Calculated properties

amorphous indium silicon zinc oxide with In:Si:Zn = 3:1:2 was studied in r2SCAN (remark: a learned potential made the glass; not checked against measurements), where its fraction of Zn with CN = 4 equals 67 % and its fraction of Zn with CN = 5 equals 33 %.